Computed values

HISS gives Ge$_{2}$C [I-4m2, #119] (remark: doubtful) a calculated direct gap E$_{g}$,dir of 0.821 eV.

HSE06 predicts that Ba$_{2}$Pd$_{2}$SiGe$_{5}$ [Amm2, #38] (+1.2% shear strain between [010] and [100]) has a calculated VBM–CBM gap of 0.00 eV.

HSEsol predicts that SrCaCdGa [F-43m, #216] has a density of states within about 0.2 eV of the Fermi energy of 0.488 states/eV per atom, a mean carrier speed at the Fermi energy of 7.815 10⁵ m/s, a Hill-averaged shear modulus G$_{H}$ of 21.08 GPa, a modulus of elasticity (Hill average) of 52.60 GPa, an elastic stiffness coefficient c$_{11}$ of 49.18 GPa and an elastic stiffness coefficient c$_{12}$ of 27.56 GPa.

LDA+SOC predicts that WCo [Pmma, #51] (remark: without LO-TO splitting) has a highest Γ-point phonon frequency of 273 1/cm.